Computed values

## anatase TiO₂ supercell of 16 formula units with 1 Mg and 2 Ta substituting for Ti, most stable configuration found, fully relaxed cell
GGA-PBEsol results
remark: the same calculation in r2SCAN+rVV10 missed its lab check; the rutile cell can't hold a distortion that may lower it; these methods wrongly put other TiO2 phases below rutile
E_rel (rutile reference): -47.7 meV per formula unit

## alpha-Al₂O₃ (space group R3̄c), Ni interstitial
r²SCAN results
Q_Bader(Ni), q = +4: 1.44 e
Q_Bader(Ni), q = +3: 1.30 e
Q_Bader(Ni), q = +2: 1.10 e
Q_Bader(Ni), q = +1: 0.55 e
Q_Bader(Ni), q = 0: -0.16 e
Q_Bader(Ni), q = -2: -1.39 e

## SiHOC(CH₃)(CHC(CH₃)(O))/NiSi₂(111) (Si-terminated)
rev-vdW-DF2 results
O–Si bond length in the adsorbate: 1.65 Å
Si–H bond length in the adsorbate: 1.49 Å

## SiICH₂CHCH₂(ads) → SiCH₂CHCH₂(ads) + I(ads) on Si-terminated RhSi(011) (MnP type, axes b < a < c)
rev-vdW-DF2 results
remark: this method missed its lab check
ETS − EIS, with the adsorbed reactant as initial state: 0.30 eV

## Si(110):H, one H on each top Si atom, after substituting Br for 4.8 H per nm², reaction H(surface) + 1/2 Br2(g) → Br(surface) + 1/2 H2(g), 1.25 nm² surface cell
RPBE//r2SCAN+rVV10 results
remark: r2SCAN+rVV10 missed its lab check on metals
mean energy of reaction for building up this coverage from zero: -0.95 eV

## slab model of the orthorhombic Pbcn ZrO₂ (110) surface (free-standing, 4 cation layers), indices in the a, b, c = 5.0, 5.6, 5.2 Å setting, adsorbate-free
one-shot HSE06 on r2SCAN+rVV10 orbitals and geometries results
remark: not checked against measurements; the Pbcn crystal isn't quite a minimum; it may have no barrier to the lower form; only metastable; the k-mesh can miss a band edge
EA (bulk band edge, mean of both faces): 1.02 eV

## F-covered Cu(111) at a coverage of 1.5 F atoms/nm², starting from the clean surface, reaction F(g) → F(surface), 0.66 nm² surface cell
r2SCAN+rVV10 results
remark: this method missed its lab check
mean energy of reaction for building up this coverage from zero: -4.06 eV

## vacancy-compensated Ga-doped Pca2₁ ZrO₂, Ga on 6.25% of cation sites and vacancies on 1.56% of O sites, (001)-oriented film, ε = -3% (biaxial), one Zr₃₀Ga₂O₆₃ special quasirandom structure, monodomain, x1 along the long cell axis, x3 along P referenced to fluorite
r²SCAN results
remark: not checked against measurements; functionals disagree widely
e33 piezoelectric coefficient: 0.16 C/m2

## the Σ35 (513)[11-2] symmetric tilt grain boundary in CsCl-type IrAl
RPBE results
remark: not checked against measurements
interfacial energy of the grain boundary: 1.357 J/m²

## bare NiAl(110), S atom (bonded to H and C, and to Ni of the surface) of intact adsorbed EtSH, coverage 1.08 per nm²
r2SCAN ΔSCF on r2SCAN+rVV10 geometries results
remark: its lab check passed, but had no case like this
S 2p3/2 core-level binding energy relative to EF (calibrated against one experimental peak): 163.69 eV

## a shorted capacitor of polar (Pca21) Hf0.5Zr0.5O2 (001) between RhAl(110) electrodes, 8 cation planes thick, ordered alloy, CsCl-type RhAl strained to fit the film, abrupt single-domain model, polarization counted from cubic fluorite
TASK on r2SCAN+rVV10 geometries results
remark: the same calculation in r2SCAN+rVV10 missed its lab check; includes any change in the interface's bonding
electron barrier with polarization pointing away from the electrode minus that with it pointing toward the electrode: -0.43 eV

## a-In–Ga–Zn–O with cation ratio In:Ga:Zn = 1:3:6, O atom (bonded to 1 Ga and 2 Zn; 2.81 Å from the defect) at an O vacancy holding one H (charge +1; as H on metal; the missing O was bonded to 2 Ga and 2 Zn; nearest metals Ga at 1.9 Å, Zn at 2.1 Å, Zn at 2.5 Å, Ga at 3.0 Å and Zn at 3.1 Å)
r²SCAN results
remark: such values missed their lab check; a learned potential made the glass
electric quadrupole coupling constant C_Q of the O-17 nucleus: 4.95 MHz
asymmetry parameter η of the electric field gradient tensor: 0.48

## near-interfacial V_O in an amorphous Al₂O₃/InGa₃Zn₂O₈ bilayer, both layers amorphous, 2.6 Å into the amorphous InGa3Zn2O8 from interface 1, total charge 0, reaction: the O vacancy + H2 → 2 H on its cations
r2SCAN + transition-state theory with a kT/h prefactor results
remark: one path at one site in one model; not checked against measurements
decadic logarithm of the forward rate constant in 1/s, corrected for zero-point energy, at 125 °C: 0.9
decadic logarithm of the forward rate constant in 1/s, corrected for zero-point energy, at 400 °C: 6.1
log10(k_reverse [s⁻¹]) at 125 °C, incl. ZPE: -0.5
log10(k_reverse [s⁻¹]) at 400 °C, incl. ZPE: 5.2

## a free-standing (111) film of 5 cation layers cut from monoclinic (P21/c) HfO2, at -1.5% biaxial strain, bare
one-shot HSE06 on r2SCAN+rVV10 orbitals and geometries results
remark: not checked against measurements; the k-mesh can miss a band edge
ionization energy averaged over both surfaces: 8.04 eV
electron affinity referenced to the mean vacuum level of the two surfaces: 2.25 eV
calculated band-gap energy (counting any surface states): 5.8 eV

## (111) SrTiO₃/SrSnO₃ perovskite SL, period of 3 + 1 cation planes, relaxed to zero stress, C2/m, pseudocubic frame with a ≤ b ≤ c, mechanically clamped single-domain response at 0 K
GGA-PBEsol results
remark: the same calculation in r2SCAN+rVV10 missed its lab check; its symmetry isn't settled; omits the quantum motion that keeps real SrTiO3 non-polar
avg. static dielectric constant κ: 151
static k value (out of plane): 62.6
static dielectric tensor component εaa: 116
static κ along the b axis: 169
c-axis static κ: 169

## H₂_ads + I_ads -> HI_ads + H_ads on TaSi₂(101̄2) (Si-terminated)
rev-vdW-DF2 results
breaking H–H bond length in the transition state: 1.48 Å
H-I separation at the saddle point for the nascent bond: 1.71 Å
modulus of the imaginary harmonic frequency of the transition structure on a rigid slab: 324 cm⁻¹
net QTAIM charge on the adsorbate in the transition state: -0.61 e
ZPE(TS) − ZPE(reactant state): 0.01 eV